Relaxed structures from a DFT study of Sn on Si's site next to Te on Si's site in Si (Fd-3m)

They can include metastable forms and reference structures, such as a clean host or a free molecule. Learned potentials proposed many of the starting structures, and made any amorphous part.

A periodic cell (Si254SnTe, charge +2), relaxed in HSE06:
256
Lattice="-10.8781 10.8781 10.8781 10.8781 -10.8781 10.8781 10.8781 10.8781 -10.8781" pbc="T T T"
Si 9.518 9.519 -9.518
Si 10.883 8.165 -8.161
Si 8.159 10.876 -8.158
Si 9.529 6.812 -6.798
Si 6.801 14.946 -6.799
Si 13.594 8.155 -5.45
Si 5.44 5.45 -5.435
Si 8.154 8.159 -5.445
Si 10.877 10.877 -5.444
Si 8.16 13.591 -5.438
Si 5.452 16.294 -5.417
Si 9.523 4.083 -4.076
Si 6.8 6.806 -4.076
Si 12.237 6.797 -4.091
Si 4.078 9.519 -4.079
Si 9.507 9.525 -4.091
Si 6.785 12.238 -4.09
Si 4.073 14.945 -4.068
Si 4.087 4.117 -4.042
Si 13.585 5.405 -2.753
Si 5.44 2.724 -2.709
Si 8.154 5.437 -2.722
Si 2.716 5.461 -2.697
Si 10.856 8.145 -2.743
Si 5.436 8.161 -2.718
Si 2.721 10.878 -2.72
Si 8.136 10.876 -2.738
Si 5.438 13.592 -2.715
Si 2.721 16.299 -2.697
Si 4.081 1.363 -1.352
Si 20.396 1.357 -1.358
Si 1.362 4.079 -1.359
Si 6.8 4.082 -1.353
Si 12.237 4.068 -1.362
Si 17.684 4.069 -1.367
Si 14.984 6.74 -1.418
Si 9.509 6.798 -1.36
Si 1.365 9.517 -1.361
Si 6.792 9.521 -1.361
Si 12.197 9.548 -1.405
Si 4.077 12.235 -1.357
Si 9.482 12.248 -1.393
Si 6.791 14.96 -1.361
Si 4.077 17.675 -1.353
Si 1.356 20.394 -1.352
Si 9.529 1.36 -1.346
Si 4.08 6.811 -1.347
Si 1.359 14.946 -1.346
Si 13.447 7.988 -0.17
Si -0.002 0.001 0.003
Si 5.438 0 0.003
Si 10.883 -0.003 0.006
Si 16.31 -0.001 0.007
Si 2.718 2.721 0.003
Si 8.154 2.714 0.001
Si 13.595 2.708 -0.004
Si 19.039 2.714 0.002
Si 0.005 5.437 0.002
Si 5.436 5.44 0.002
Si 10.856 5.416 -0.013
Si 16.316 5.413 0.001
Si 2.72 8.165 0.007
Si 8.147 8.155 -0.003
Si 0.011 10.881 -0.004
Si 5.436 10.878 0.001
Si 10.815 10.876 -0.037
Si 2.722 13.592 0.006
Si 8.147 13.602 -0.001
Si 0.006 16.321 0
Si 4.076 -1.357 1.36
Si 9.518 -1.359 1.361
Si 14.954 -1.36 1.363
Si 1.363 1.356 1.359
Si 6.796 1.357 1.362
Si 12.239 1.355 1.363
Si 17.678 1.355 1.359
Si -1.342 4.061 1.355
Si 4.078 4.079 1.36
Si 9.507 4.067 1.366
Si 14.958 4.057 1.359
Si 1.365 6.797 1.359
Si 6.792 6.797 1.362
Si 12.197 6.754 1.389
Si -1.338 9.517 1.358
Si 4.079 9.521 1.363
Si 9.493 9.521 1.362
Si 1.364 12.237 1.364
Si 6.791 12.242 1.358
Si -1.348 14.969 1.366
Si 4.078 14.957 1.361
Si 1.362 17.679 1.362
Si 5.432 -2.713 2.718
Si 10.876 -2.717 2.72
Si 16.316 -2.717 2.719
Si 2.719 0 2.718
Si 8.159 0 2.718
Si 13.597 -0.002 2.719
Si 0.009 2.71 2.722
Si 5.433 2.714 2.717
Si 10.877 2.714 2.718
Si 16.321 2.708 2.723
Si -2.686 5.405 2.732
Si 2.721 5.439 2.72
Si 8.136 5.421 2.718
Si 13.599 5.409 2.718
Si 10.815 8.122 2.718
Si 0.011 8.155 2.722
Si 5.436 8.16 2.719
Si -2.69 10.877 2.718
Si 2.721 10.878 2.72
Si 8.142 10.882 2.723
Si 0.005 13.599 2.718
Si 5.436 13.599 2.72
Si -2.702 16.34 2.718
Si 2.719 16.317 2.718
Si 9.518 -4.078 4.077
Si 14.959 -4.072 4.083
Si 1.361 -1.356 4.075
Si 6.8 -1.361 4.074
Si 12.241 -1.361 4.076
Si 17.674 -1.358 4.077
Si -1.36 1.358 4.077
Si 4.075 1.359 4.075
Si 9.518 1.357 4.078
Si 14.953 1.355 4.078
Si 1.361 4.08 4.076
Si 6.785 4.068 4.079
Si 12.229 4.068 4.088
Si -1.348 6.796 4.08
Si 4.077 6.801 4.077
Si 9.482 6.765 4.089
Si 14.928 6.753 4.12
Si -4.034 9.548 4.12
Si 1.364 9.522 4.078
Si 6.791 9.516 4.083
Si -1.349 12.246 4.088
Si 4.08 12.235 4.076
Si 9.509 12.235 4.077
Si -4.046 14.994 4.089
Si 1.362 14.958 4.078
Si 12.093 9.367 4.224
Si 10.876 -5.436 5.441
Si 8.161 -2.717 5.434
Si 13.597 -2.717 5.441
Si 5.443 0.003 5.428
Si 10.888 0.002 5.429
Si 16.311 -0.003 5.434
Si 2.721 2.721 5.434
Si 8.16 2.721 5.433
Si 13.599 2.714 5.44
Si 0.006 5.437 5.441
Si 5.438 5.443 5.433
Si 10.873 5.433 5.444
Si 2.722 8.165 5.434
Si 8.148 8.158 5.444
Si 0.005 10.877 5.44
Si 5.436 10.879 5.441
Si -2.713 13.602 5.444
Si 2.717 13.588 5.43
Si -0.002 16.315 5.433
Si 5.437 16.315 5.434
Si -2.696 8.145 5.461
Si 13.599 8.122 5.502
Si -5.403 10.876 5.501
Si 10.825 10.88 5.492
Si 6.806 -4.087 6.789
Si 12.24 -4.078 6.799
Si 4.08 -1.361 6.777
Si 9.537 -1.365 6.78
Si 1.351 1.368 6.788
Si 6.801 1.36 6.787
Si 12.239 1.357 6.799
Si -1.364 4.083 6.794
Si 4.073 4.091 6.787
Si 9.514 4.074 6.803
Si -4.079 6.798 6.809
Si 1.359 6.812 6.788
Si 6.791 6.798 6.802
Si 12.228 6.765 6.835
Si -6.801 9.52 6.824
Si -1.348 9.525 6.81
Si 4.078 9.519 6.799
Si 9.481 9.511 6.836
Si -4.046 12.248 6.835
Si 1.362 12.237 6.799
Si 6.797 12.236 6.799
Si 4.084 14.939 6.781
Si 5.438 -2.719 8.133
Si 2.721 -0.001 8.129
Si 8.192 0.013 8.125
Si 5.452 2.742 8.135
Si 2.721 5.461 8.14
Si 10.876 -8.157 8.162
Si 8.16 -5.441 8.157
Si 10.883 -2.718 8.156
Si -0.005 2.724 8.152
Si 10.884 2.721 8.157
Si -2.718 5.437 8.163
Si 8.16 5.444 8.157
Si -5.436 8.155 8.17
Si 0.006 8.159 8.163
Si 5.437 8.162 8.16
Si 10.873 8.158 8.17
Si -8.163 10.882 8.175
Si -2.702 10.876 8.181
Si 2.719 10.876 8.158
Si 8.136 10.881 8.181
Si -0.002 13.592 8.157
Si 5.437 13.593 8.157
Si 9.528 -4.087 9.511
Si 6.857 -1.386 9.46
Si 4.05 1.401 9.473
Si 9.53 1.36 9.516
Si 1.35 4.116 9.485
Si 6.799 4.089 9.518
Si -1.363 6.806 9.517
Si 4.077 6.805 9.517
Si 9.515 6.798 9.526
Si -4.078 9.521 9.525
Si 1.362 9.52 9.521
Si 6.786 9.517 9.531
Si 4.08 12.233 9.517
Si 5.61 0.151 10.706
Si 2.721 2.782 10.841
Si 8.184 -2.719 10.879
Si 8.182 2.741 10.865
Si -5.442 5.44 10.882
Si -0.005 5.45 10.877
Si 5.442 5.451 10.875
Si -8.159 8.16 10.881
Si -2.721 8.161 10.881
Si 2.719 8.161 10.879
Si 8.157 8.162 10.88
Si 1.215 1.504 12.087
Si 6.857 -4.138 12.212
Te 4.16 -1.439 12.158
Si -1.398 4.117 12.23
Si 4.077 4.104 12.24
Si -4.092 6.811 12.236
Si 1.356 6.806 12.236
Si 6.8 6.805 12.24
Si 6.844 1.4 12.267
Si -0.053 2.773 13.6
Si 5.475 2.782 13.596
Si -2.742 5.461 13.601
Si 2.716 5.455 13.601
Si 5.61 -2.891 13.749
Sn 2.527 0.192 13.79
Si -4.081 4.079 14.955
Si 1.362 4.088 14.955
Si -6.798 6.797 14.952
Si 4.229 1.504 15.102
Si -2.723 2.721 16.319
Si 2.717 2.773 16.371
Si 1.362 1.357 17.686
Si -1.358 4.077 17.675

A periodic cell (Si254SnTe, charge +2), relaxed in DD-r2SCAN (8.5% exact exchange):
256
Lattice="-10.8755 10.8755 10.8755 10.8755 -10.8755 10.8755 10.8755 10.8755 -10.8755" pbc="T T T"
Si 9.515 9.517 -9.515
Si 10.88 8.163 -8.159
Si 8.157 10.874 -8.156
Si 9.526 6.81 -6.797
Si 6.799 14.942 -6.797
Si 5.438 5.449 -5.433
Si 8.152 8.157 -5.444
Si 13.591 8.153 -5.449
Si 10.874 10.874 -5.443
Si 8.158 13.588 -5.436
Si 5.451 16.289 -5.415
Si 9.521 4.082 -4.075
Si 6.798 6.804 -4.075
Si 12.234 6.795 -4.09
Si 4.077 9.517 -4.078
Si 9.504 9.522 -4.091
Si 6.783 12.235 -4.089
Si 4.072 14.941 -4.066
Si 4.086 4.115 -4.041
Si 13.581 5.404 -2.753
Si 5.438 2.723 -2.708
Si 8.151 5.435 -2.721
Si 2.715 5.46 -2.697
Si 10.853 8.143 -2.743
Si 5.434 8.159 -2.718
Si 2.72 10.876 -2.719
Si 8.134 10.873 -2.737
Si 5.437 13.588 -2.715
Si 2.72 16.295 -2.697
Si 4.08 1.363 -1.352
Si 20.391 1.357 -1.358
Si 1.361 4.078 -1.358
Si 6.798 4.081 -1.352
Si 12.234 4.066 -1.362
Si 17.68 4.068 -1.367
Si 14.978 6.739 -1.418
Si 9.506 6.796 -1.36
Si 1.364 9.515 -1.361
Si 6.79 9.518 -1.361
Si 12.194 9.544 -1.405
Si 4.076 12.232 -1.357
Si 9.48 12.245 -1.392
Si 6.79 14.957 -1.36
Si 4.076 17.671 -1.353
Si 1.355 20.39 -1.352
Si 9.526 1.359 -1.346
Si 4.079 6.809 -1.347
Si 1.359 14.943 -1.346
Si 13.441 7.984 -0.172
Si -0.002 0.001 0.003
Si 5.436 0 0.003
Si 10.88 -0.003 0.006
Si 16.306 -0.001 0.007
Si 2.718 2.72 0.003
Si 8.152 2.713 0.001
Si 13.591 2.708 -0.003
Si 19.034 2.714 0.002
Si 0.005 5.436 0.002
Si 5.434 5.439 0.002
Si 10.853 5.414 -0.014
Si 16.312 5.412 0.001
Si 2.72 8.163 0.007
Si 8.145 8.153 -0.003
Si 0.011 10.878 -0.003
Si 5.435 10.875 0.001
Si 10.814 10.874 -0.036
Si 2.721 13.589 0.006
Si 8.145 13.599 -0.001
Si 0.006 16.317 0
Si 4.075 -1.356 1.359
Si 9.515 -1.359 1.36
Si 14.95 -1.36 1.363
Si 1.362 1.356 1.358
Si 6.794 1.357 1.361
Si 12.236 1.355 1.363
Si 17.674 1.354 1.359
Si -1.341 4.06 1.355
Si 4.077 4.078 1.36
Si 9.504 4.066 1.366
Si 14.955 4.056 1.358
Si 1.364 6.795 1.359
Si 6.79 6.795 1.362
Si 12.194 6.751 1.388
Si -1.338 9.515 1.358
Si 4.078 9.519 1.363
Si 9.491 9.518 1.362
Si 1.364 12.234 1.363
Si 6.789 12.239 1.358
Si -1.347 14.966 1.366
Si 4.077 14.954 1.36
Si 1.362 17.675 1.361
Si 5.43 -2.712 2.718
Si 10.873 -2.716 2.72
Si 16.312 -2.716 2.719
Si 2.718 0 2.717
Si 8.157 0 2.717
Si 13.594 -0.002 2.719
Si 0.009 2.709 2.721
Si 5.431 2.714 2.716
Si 10.874 2.713 2.717
Si 16.316 2.708 2.722
Si -2.685 5.404 2.732
Si 2.72 5.437 2.719
Si 8.134 5.42 2.717
Si 13.595 5.409 2.718
Si 10.814 8.12 2.717
Si 0.011 8.153 2.722
Si 5.435 8.158 2.719
Si -2.69 10.874 2.718
Si 2.72 10.875 2.719
Si 8.14 10.879 2.722
Si 0.005 13.596 2.717
Si 5.434 13.596 2.72
Si -2.701 16.335 2.717
Si 2.718 16.313 2.717
Si 9.516 -4.077 4.076
Si 14.955 -4.071 4.082
Si 1.36 -1.356 4.074
Si 6.798 -1.36 4.073
Si 12.238 -1.361 4.075
Si 17.67 -1.358 4.076
Si -1.36 1.358 4.076
Si 4.074 1.358 4.074
Si 9.515 1.356 4.077
Si 14.95 1.355 4.077
Si 1.36 4.078 4.076
Si 6.783 4.067 4.078
Si 12.226 4.067 4.087
Si -1.348 6.795 4.079
Si 4.076 6.8 4.076
Si 9.48 6.764 4.088
Si 14.925 6.751 4.119
Si -4.033 9.544 4.119
Si 1.364 9.52 4.077
Si 6.789 9.514 4.082
Si -1.349 12.243 4.087
Si 4.079 12.231 4.075
Si 9.506 12.233 4.076
Si -4.046 14.99 4.088
Si 1.362 14.954 4.077
Si 12.091 9.367 4.222
Si 10.873 -5.435 5.44
Si 8.158 -2.717 5.433
Si 13.593 -2.716 5.44
Si 5.441 0.003 5.427
Si 10.885 0.002 5.428
Si 16.307 -0.003 5.433
Si 2.72 2.72 5.432
Si 8.158 2.72 5.431
Si 13.596 2.713 5.439
Si 0.006 5.436 5.439
Si 5.437 5.442 5.432
Si 10.871 5.431 5.442
Si 2.721 8.163 5.433
Si 8.145 8.155 5.442
Si 0.005 10.874 5.439
Si 5.434 10.876 5.44
Si -2.713 13.599 5.442
Si 2.716 13.585 5.428
Si -0.002 16.311 5.431
Si 5.435 16.311 5.433
Si -2.695 8.143 5.46
Si 13.596 8.12 5.499
Si -5.402 10.874 5.499
Si 10.822 10.878 5.491
Si 6.804 -4.086 6.787
Si 12.237 -4.077 6.797
Si 4.079 -1.361 6.775
Si 9.534 -1.364 6.779
Si 1.351 1.368 6.787
Si 6.799 1.36 6.785
Si 12.236 1.356 6.798
Si -1.363 4.082 6.792
Si 4.072 4.09 6.785
Si 9.512 4.073 6.801
Si -4.078 6.796 6.807
Si 1.359 6.81 6.787
Si 6.79 6.796 6.8
Si 12.225 6.764 6.833
Si -6.8 9.518 6.822
Si -1.347 9.522 6.809
Si 4.077 9.517 6.797
Si 9.479 9.508 6.834
Si -4.046 12.245 6.833
Si 1.362 12.234 6.798
Si 6.796 12.233 6.797
Si 4.083 14.935 6.779
Si 5.436 -2.718 8.132
Si 2.72 -0.002 8.128
Si 8.19 0.013 8.123
Si 5.451 2.741 8.133
Si 2.72 5.46 8.139
Si 10.873 -8.155 8.16
Si 8.158 -5.44 8.155
Si 10.88 -2.717 8.155
Si -0.005 2.723 8.15
Si 10.882 2.72 8.155
Si -2.717 5.435 8.162
Si 8.158 5.443 8.155
Si -5.435 8.153 8.168
Si 0.006 8.157 8.161
Si 5.435 8.16 8.158
Si 10.871 8.155 8.168
Si -8.161 10.879 8.173
Si -2.701 10.873 8.179
Si 2.718 10.874 8.156
Si 8.134 10.878 8.179
Si -0.002 13.588 8.155
Si 5.435 13.589 8.155
Si 9.526 -4.086 9.509
Si 6.855 -1.385 9.458
Si 4.05 1.4 9.47
Si 9.528 1.36 9.514
Si 1.349 4.114 9.483
Si 6.797 4.088 9.516
Si -1.363 6.804 9.515
Si 4.076 6.804 9.515
Si 9.513 6.796 9.523
Si -4.077 9.518 9.523
Si 1.362 9.518 9.519
Si 6.784 9.515 9.529
Si 4.079 12.23 9.515
Si 5.61 0.153 10.703
Si 2.72 2.78 10.839
Si 8.181 -2.718 10.877
Si 8.18 2.741 10.862
Si -5.44 5.439 10.879
Si -0.005 5.449 10.875
Si 5.44 5.449 10.873
Si -8.157 8.158 10.878
Si -2.72 8.159 10.879
Si 2.719 8.159 10.877
Si 8.155 8.16 10.878
Si 1.216 1.503 12.086
Si 6.855 -4.137 12.21
Te 4.158 -1.439 12.155
Si -1.397 4.115 12.227
Si 4.076 4.103 12.237
Si -4.091 6.809 12.234
Si 1.355 6.804 12.233
Si 6.798 6.804 12.237
Si 6.843 1.4 12.263
Si -0.053 2.772 13.597
Si 5.474 2.78 13.593
Si -2.741 5.46 13.598
Si 2.715 5.453 13.598
Si 5.61 -2.891 13.748
Sn 2.526 0.192 13.787
Si -6.797 6.795 14.949
Si -4.08 4.078 14.952
Si 1.361 4.088 14.952
Si 4.227 1.503 15.097
Si -2.723 2.721 16.315
Si 2.716 2.772 16.366
Si 1.361 1.357 17.682
Si -1.358 4.076 17.671

A periodic cell (Si254SnTe, charge +2), relaxed in r2SCAN:
256
Lattice="-10.8885 10.8885 10.8885 10.8885 -10.8885 10.8885 10.8885 10.8885 -10.8885" pbc="T T T"
Si 9.527 9.528 -9.527
Si 10.893 8.173 -8.169
Si 8.166 10.886 -8.166
Si 9.538 6.819 -6.805
Si 6.808 14.959 -6.805
Si 8.162 8.167 -5.45
Si 13.607 8.163 -5.455
Si 5.445 5.455 -5.44
Si 10.887 10.887 -5.45
Si 8.168 13.604 -5.443
Si 5.458 16.308 -5.421
Si 9.532 4.087 -4.079
Si 6.806 6.812 -4.08
Si 12.249 6.803 -4.095
Si 4.082 9.528 -4.083
Si 9.515 9.534 -4.096
Si 6.791 12.249 -4.094
Si 4.076 14.959 -4.071
Si 4.091 4.121 -4.046
Si 13.597 5.41 -2.756
Si 5.445 2.726 -2.711
Si 8.161 5.442 -2.724
Si 2.719 5.466 -2.7
Si 5.441 8.168 -2.721
Si 10.865 8.152 -2.746
Si 2.724 10.889 -2.722
Si 8.144 10.886 -2.74
Si 5.443 13.604 -2.718
Si 2.724 16.315 -2.7
Si 4.085 1.365 -1.354
Si 20.415 1.359 -1.36
Si 1.363 4.083 -1.36
Si 6.806 4.086 -1.354
Si 12.249 4.071 -1.364
Si 17.701 4.073 -1.368
Si 14.996 6.746 -1.42
Si 9.517 6.804 -1.362
Si 1.366 9.526 -1.363
Si 6.798 9.53 -1.363
Si 12.208 9.555 -1.407
Si 4.081 12.247 -1.358
Si 9.491 12.259 -1.394
Si 6.798 14.974 -1.362
Si 4.08 17.692 -1.354
Si 1.357 20.414 -1.354
Si 9.538 1.361 -1.348
Si 4.084 6.818 -1.349
Si 1.361 14.961 -1.348
Si 13.455 7.993 -0.174
Si -0.002 0.001 0.003
Si 5.443 0 0.003
Si 10.893 -0.003 0.006
Si 16.325 -0.001 0.007
Si 2.721 2.724 0.003
Si 8.162 2.716 0
Si 13.607 2.711 -0.003
Si 19.056 2.717 0.002
Si 0.005 5.442 0.002
Si 5.441 5.445 0.002
Si 10.865 5.42 -0.014
Si 16.331 5.419 0.001
Si 2.723 8.173 0.007
Si 8.154 8.163 -0.003
Si 0.011 10.891 -0.003
Si 5.441 10.888 0.001
Si 10.826 10.886 -0.037
Si 2.725 13.605 0.006
Si 8.155 13.615 -0.001
Si 0.006 16.337 0
Si 4.08 -1.358 1.361
Si 9.527 -1.361 1.362
Si 14.968 -1.361 1.364
Si 1.364 1.357 1.36
Si 6.802 1.358 1.363
Si 12.25 1.356 1.365
Si 17.695 1.356 1.36
Si -1.343 4.064 1.356
Si 4.082 4.083 1.362
Si 9.515 4.071 1.367
Si 14.972 4.061 1.36
Si 1.366 6.804 1.36
Si 6.798 6.804 1.363
Si 12.208 6.759 1.389
Si -1.34 9.526 1.36
Si 4.083 9.53 1.364
Si 9.503 9.529 1.363
Si 1.365 12.248 1.365
Si 6.798 12.253 1.359
Si -1.349 14.984 1.368
Si 4.082 14.972 1.362
Si 1.363 17.696 1.363
Si 5.437 -2.715 2.721
Si 10.886 -2.719 2.723
Si 16.331 -2.719 2.722
Si 2.722 0 2.72
Si 8.166 0 2.72
Si 13.61 -0.002 2.722
Si 0.009 2.712 2.725
Si 5.437 2.717 2.719
Si 10.887 2.717 2.721
Si 16.336 2.711 2.725
Si -2.688 5.41 2.735
Si 2.724 5.444 2.722
Si 8.144 5.426 2.72
Si 13.612 5.415 2.721
Si 10.826 8.129 2.72
Si 0.011 8.163 2.725
Si 5.441 8.167 2.722
Si -2.694 10.887 2.721
Si 2.724 10.888 2.722
Si 8.15 10.892 2.726
Si 0.005 13.612 2.721
Si 5.441 13.612 2.723
Si 2.722 16.332 2.72
Si -2.705 16.355 2.72
Si 9.527 -4.082 4.081
Si 14.973 -4.076 4.087
Si 1.362 -1.358 4.079
Si 6.807 -1.362 4.078
Si 12.253 -1.362 4.08
Si 17.691 -1.359 4.081
Si -1.362 1.36 4.08
Si 4.079 1.36 4.079
Si 9.527 1.358 4.082
Si 14.968 1.356 4.082
Si 1.362 4.083 4.08
Si 6.791 4.072 4.083
Si 12.241 4.072 4.092
Si -1.349 6.803 4.084
Si 4.081 6.808 4.081
Si 9.491 6.772 4.093
Si 14.943 6.759 4.125
Si 1.365 9.531 4.082
Si 6.798 9.525 4.087
Si -4.037 9.555 4.125
Si 4.084 12.246 4.08
Si 9.517 12.247 4.081
Si -1.351 12.258 4.092
Si -4.05 15.008 4.093
Si 1.364 14.972 4.082
Si 12.104 9.376 4.228
Si 10.886 -5.441 5.446
Si 8.168 -2.72 5.439
Si 13.609 -2.719 5.446
Si 5.447 0.003 5.433
Si 10.898 0.002 5.435
Si 16.326 -0.003 5.439
Si 2.723 2.723 5.439
Si 8.168 2.724 5.438
Si 13.612 2.717 5.446
Si 0.006 5.442 5.446
Si 5.443 5.448 5.438
Si 10.884 5.438 5.449
Si 2.725 8.173 5.439
Si 8.155 8.165 5.449
Si 0.005 10.887 5.446
Si 5.441 10.889 5.446
Si -2.716 13.615 5.449
Si 2.719 13.601 5.435
Si -0.002 16.331 5.438
Si 5.442 16.331 5.439
Si 13.612 8.129 5.506
Si -2.698 8.152 5.467
Si -5.408 10.886 5.506
Si 10.835 10.891 5.498
Si 6.812 -4.091 6.796
Si 12.251 -4.082 6.805
Si 4.084 -1.362 6.784
Si 9.546 -1.366 6.787
Si 1.352 1.369 6.795
Si 6.808 1.361 6.793
Si 12.251 1.358 6.806
Si -1.365 4.087 6.8
Si 4.076 4.095 6.793
Si 9.523 4.078 6.809
Si -4.083 6.804 6.816
Si 1.361 6.819 6.794
Si 6.798 6.804 6.808
Si 12.239 6.772 6.842
Si -6.808 9.529 6.83
Si -1.349 9.534 6.817
Si 4.082 9.528 6.806
Si 9.489 9.52 6.843
Si 1.364 12.248 6.806
Si 6.804 12.247 6.805
Si -4.05 12.259 6.842
Si 4.088 14.953 6.787
Si 5.443 -2.721 8.141
Si 2.723 -0.002 8.137
Si 8.2 0.013 8.132
Si 5.458 2.745 8.142
Si 2.724 5.467 8.148
Si 10.886 -8.165 8.17
Si 8.168 -5.446 8.165
Si 10.893 -2.72 8.164
Si -0.005 2.726 8.16
Si 10.895 2.724 8.164
Si -2.72 5.442 8.172
Si 8.168 5.449 8.164
Si -5.442 8.163 8.178
Si 0.006 8.167 8.171
Si 5.442 8.17 8.168
Si 10.884 8.165 8.177
Si -8.17 10.892 8.182
Si -2.705 10.886 8.189
Si 2.722 10.886 8.166
Si 8.144 10.891 8.189
Si -0.002 13.604 8.164
Si 5.442 13.605 8.164
Si 9.537 -4.091 9.52
Si 6.864 -1.386 9.469
Si 4.055 1.402 9.481
Si 9.539 1.361 9.525
Si 1.351 4.119 9.494
Si 6.806 4.093 9.527
Si -1.364 6.812 9.526
Si 4.08 6.812 9.526
Si 9.524 6.804 9.535
Si -4.082 9.53 9.534
Si 1.363 9.529 9.53
Si 6.792 9.526 9.54
Si 4.084 12.244 9.526
Si 5.618 0.155 10.715
Si 8.191 -2.721 10.89
Si 8.19 2.745 10.874
Si 2.724 2.784 10.852
Si -5.447 5.445 10.892
Si -0.005 5.455 10.887
Si 5.447 5.456 10.885
Si -8.167 8.167 10.891
Si -2.724 8.168 10.892
Si 2.722 8.169 10.89
Si 8.165 8.17 10.891
Si 1.216 1.506 12.099
Si 6.864 -4.142 12.225
Te 4.163 -1.441 12.17
Si -1.399 4.121 12.242
Si -4.096 6.818 12.248
Si 1.357 6.813 12.248
Si 6.851 1.402 12.278
Si 4.081 4.108 12.252
Si 6.807 6.812 12.252
Si -0.054 2.775 13.613
Si 5.481 2.784 13.609
Si -2.745 5.466 13.614
Si 2.718 5.46 13.614
Si 5.618 -2.896 13.766
Sn 2.527 0.195 13.806
Si -4.085 4.083 14.969
Si 1.363 4.093 14.969
Si -6.805 6.804 14.967
Si 4.234 1.506 15.117
Si -2.726 2.724 16.335
Si 2.719 2.775 16.386
Si 1.363 1.359 17.703
Si -1.359 4.081 17.692
